DFT results

Formula & Space group & Case & Theory & Remark & Result \\
\hline
ZrTiSi2Se2 & P4mm & - & DFT (PBEsol) & - & bulk modulus 120 GPa \\
Ti3Pt2NiSi3 & P3m1 & - & DFT (r2SCAN) & - & lattice constant a 4.079 Å; lattice constant c 10.00 Å; density 7.798 g/cm³; mean distance to the nearest neighbour 2.459 Å \\
C16H48Ge4Ga2P2 & P-1 & - & r2SCAN+D3(BJ) & doubtful & hole mass (harmonic mean over directions) 3.699 m_e \\
RuAl2 & Fddd & +3.6% uniaxial strain along [010], other dimensions held & hybrid DFT (HSE06) & - & mean distance to the nearest neighbour 2.566 Å; shortest distance from Ru to its first shell of neighbours 2.566 Å; longest distance from Ru to its first shell of neighbours 2.739 Å \\
TaSi7C8 & P3m1 & - & PET-OMat-S (machine-learned potential) & - & energy of formation -0.17 eV per atom \\
IrSi4O10 & P4/ncc & constrained to the CoSi4O10 lattice & r2SCAN+D3(BJ) & doubtful: two programs disagree under rVV10 & largest spin moment on one atom 1.458 μB \\
Cu4In4Se7S & Imm2 & [010] axis strained uniaxially by -1.2% & DFT (r2SCAN) & - & volume 24.0 Å³ per atom \\
CrFe4Ni3 & C2 & - & PET-OMat-S (machine-learned potential) & without LO-TO splitting & top optical phonon 278 cm⁻¹ \\
Cd5Zn2Se7 & R3m & +1.5% biaxial strain in the (0001) plane, other dimensions held & DFT (r2SCAN) & - & hole mass (harmonic mean over directions) 0.275 m_e; energy relative to the unstrained cell 3.964 meV/atom; mean in-plane stress, positive in tension 1.725 GPa \\
Co7Pd2 & P-31m & - & EAM (force field) & - & bulk modulus 174 GPa \\
LiLuNiGe & F-43m & - & DFT (PBEsol) & - & volume 14.4 Å³ per atom \\
Sc2HfNiCu2Al3 & Amm2 & - & DFT (PBEsol) & - & density of states within about 0.4 eV of the Fermi level 0.539 states/eV per atom \\
Sc3PtGa5 & P-62m & - & DFT (r2SCAN) & - & density of states within about 0.2 eV of the Fermi level 0.228 states/eV per atom \\
HfNbCPb & P-3m1 & - & DFT (r2SCAN) & - & calculated band gap 0.00 eV \\
Ru4AgRh3Co6 & Pm & - & DFT (PBEsol) & - & density of states within about 0.4 eV of the Fermi level 1.254 states/eV per atom; spin polarisation near the Fermi level -26.30 %; largest spin moment on one atom 1.868 μB \\
Co2B3 & P63/mmc & - & DFT (PBEsol) & - & volume 7.9 Å³ per atom \\
ScTaS4 & P2/m & - & HSE06+D3(BJ) & - & bulk modulus 47 GPa \\
Hg6S5Te & R3 & - & Stillinger-Weber (force field) & - & volume 26.4 Å³ per atom \\
Sc2Te2ClBr & Cm & - & r2SCAN+D3(BJ) & - & hole mass (harmonic mean over directions) 0.721 m_e \\
COTe & R3m & [11-20] axis strained uniaxially by -1% & HSE06+D3 & - & calculated smallest direct gap 4.136 eV; energy relative to the unstrained cell 0.126 meV/atom; uniaxial stress, positive in tension -0.054 GPa \\
Cu3SbTe4 & I-42m & ε_biax = +3% in the (001) plane, all other strains zero & hybrid DFT (HSE06) & - & density of states within about 0.2 eV of the Fermi level 0.132 states/eV per atom \\
Pt6CdAl & P4/mmm & on the lattice of Pt6InAl & DFT (LDA) & - & density of states within about 0.2 eV of the Fermi level 0.828 states/eV per atom \\
K2PbMnV2O8 & P-3m1 & constrained to the K2BaMnV2O8 lattice & DFT (r2SCAN) & - & net moment 0.36 μB per atom \\
V5TaSiC3 & P3m1 & - & DFT (LDA) & - & energy of formation -0.26 eV per atom \\